We ran HISS on an interstitial H defect in the near-interface region of a SiO2/4H-SiC(11-20) stack (1.5 Å into 4H-SiC from interface 1, bonded to 1 C + 1 Si at charge +1 and to 2 Si at charge -1) (remark: one site in one model; a metastable level in HSE06; the same calculation in HSE06 missed its lab check) and found that its thermodynamic charge-state transition energy (+1/0) measured from the valence band top of 4H-SiC is 2.39 eV and its thermodynamic charge-state transition energy (0/-1) measured from the valence band top of 4H-SiC is 2.32 eV.